Calculated properties

According to G0W0@r2SCAN + r2SCAN relaxation energies, a Pt_{Zn} center in zinc-blende SeZn (remark: spin-orbit coupling matters here, and is left out; less sure for a partly filled d or f shell; a charge may not be stable; the host's gap may be too narrow; not converged with the cell's size; not checked against measurements) has an ε(2−/−) − Ev of 2.38 eV.

At the DD-r2SCAN level, scandium substituting for silicon neighboring vanadium substituting for silicon in 4H-CSi (kk configuration on Si sites, total magnetic moment 0 μ_B for q = 0 and 1 μ_B for q = -1, metastable configuration for q = 0) shows an ε(−/0) − Ev of 1.71 eV and an Ec − ε(−/0) of 1.79 eV.

According to hybrid DFT (HSE06), the V_{O}-V_{O} associate in monoclinic HfO2 in P21/c, No. 14 (on O bonded to 3 Hf at 2.08 Å on average and O bonded to 3 Hf at 2.08 Å on average, magnetization 1 μB per cell at charge +3 and 0 μB per cell at charge +2) (remark: the pair isn't bound at some charges) has an ε(2+/3+) − Ev of 3.32 eV and an Ec − ε(2+/3+) of 2.40 eV.

According to hybrid DFT (HSE06), the Li_{Mg}-Ti_{Mg} associate in rock-salt MgO (ground-state structure at each charge state q) (remark: not checked against measurements) has an ε(−/0) − Ev of 5.40 eV, a pressure coefficient of ε(0/-1) − EV of 20 meV/GPa and a pressure coefficient of the (0/-1) transition level relative to the conduction band, as depth below the CBM of 44 meV/GPa.

According to DFT (r2SCAN), a Mg_{Ge} center in quartz-type GeO2 (overall spin moment 0 μB when the defect charge is 0, 1 μB when it is -1, metastable arrangement when it is -1) (remark: it has rearranged away from the named sites; this method missed its lab check) has an ε(−/0) − Ev of 4.21 eV and an Ec − ε(−/0) of 0.01 eV.

At the DD-RSH-CAM level, a Sr_{Al} center in Al2MgO4 spinel in Fd-3m, No. 227 (remark: a lower state may be missing; the host's gap may be too wide; this method missed its lab check) shows an ε(0/+) − Ev of 2.17 eV, an Ec − ε(0/+) of 7.07 eV, an ε(−/0) − Ev of 2.55 eV and an Ec − ε(−/0) of 6.69 eV.

At the G0W0@r2SCAN + r2SCAN relaxation energies level, a Pt_{i} center in ferroelectric LiO3Ta in R3c, No. 161 (remark: a lower state may be missing; spin-orbit coupling matters here, and is left out; less sure for a partly filled d or f shell; an unsure finite-size correction; the host's gap is unsure; the guest may have taken a host atom's site; not converged with the cell's size; not checked against measurements) shows an ε(2+/4+) − Ev of 3.24 eV.

At the r2SCAN with HSE06 band edges level, interstitial Ta in zinc-blende ZnS in F-43m (remark: a lower state may be missing; spin-orbit coupling matters here, and is left out; less sure for a partly filled d or f shell; a charge may not be stable; an unsure finite-size correction; the host's gap may be too narrow) shows an ε(4+/5+) − Ev of 0.15 eV, an Ec − ε(4+/5+) of 3.23 eV, an ε(3+/4+) − Ev of 0.20 eV and an Ec − ε(3+/4+) of 3.18 eV.